[LC-ωPBE-D3(BJ)/SMD//B3LYP-D4] solution-phase reaction H2O + Si(GeH3)3(OSiH3) → Si(OH)(GeH3)2(OSiH3) + GeH4 (solvent: water), un-ionized molecules at 1 M in pure water, without explicit solvation (remark: checked against only a few measurements): change in Gibbs energy on reaction at 25 °C = -75.3 kJ mol⁻¹
[DLPNO-CCSD(T)/CBS//B3LYP-D4 plus ωB97M-V/SMD solvation] aqueous-phase conversion of CH3COOH and Si(CH3)3(OSi(OH)3) to Si(CH3)3(OC(O)(CH3)) and Si(OH)4, un-ionized molecules at 1 M in pure water, without explicit solvation (remark: checked against only a few measurements): change in Gibbs energy on reaction at 25 °C = 17.1 kJ mol⁻¹
[PBE0-D3(BJ)/SMD//B3LYP-D4] the aqueous reaction H2O + Ge(OH)2(SiH3)2 → Ge(OH)3(SiH3) + SiH4, undissociated molecules at 1 mol/L in pure water, no explicit solvent (remark: checked against only a few measurements): change in Gibbs energy on reaction at 25 °C = -27.2 kJ mol⁻¹
[ωB97M-V/SMD//B3LYP-D4] solution-phase reaction Si(OH)3(CH3) + NH2OH → CH4 + Si(OH)3(ONH2) (solvent: water), un-ionized molecules at 1 M in pure water, without explicit solvation (remark: checked against only a few measurements): change in Gibbs energy on reaction at 25 °C = -85.2 kJ mol⁻¹, E_el(products) − E_el(reactants) = -86.6 kJ mol⁻¹
[r²SCAN-D4/SMD//B3LYP-D4] the aqueous reaction HF + Sn(OH)3(OSnF(OH)2) → SnF2(OH)2 + Sn(OH)4, undissociated molecules at 1 mol/L in pure water, no explicit solvent (remark: checked against only a few measurements; the continuum hydrates HF too weakly): change in Gibbs energy on reaction at 25 °C = -27.3 kJ mol⁻¹
[ωB97M-V/C-PCM//B3LYP-D4] aqueous reaction H3PO4 + Al(OH)2(OAlF(OH)(H2O))(H2O) → P(O)(OH)2(OAlF(OH)(H2O)) + Al(OH)3(H2O), un-ionized molecules at 1 M in pure water, without explicit solvation (remark: checked against only a few measurements): change in Gibbs energy on reaction at 25 °C = 5.0 kJ mol⁻¹
[ωB97M-V/C-PCM//B3LYP-D4] solution-phase reaction NH2OH + Si(OH)(OSiH3)3 → Si(OH)(ONH2)(OSiH3)2 + SiH3(OH) (solvent: water), un-ionized molecules at 1 M in pure water, without explicit solvation (remark: checked against only a few measurements): change in Gibbs energy on reaction at 25 °C = 19.9 kJ mol⁻¹
[ωB97M-V/SMD//B3LYP-D4] solution-phase reaction CH3C(O)OOH + GeHF2(GeH3) → CH3COOH + GeHF2(OGeH3) (solvent: water), un-ionized molecules at 1 M in pure water, without explicit solvation (remark: checked against only a few measurements): change in Gibbs energy on reaction at 25 °C = -370.1 kJ mol⁻¹, E_el(products) − E_el(reactants) = -376.0 kJ mol⁻¹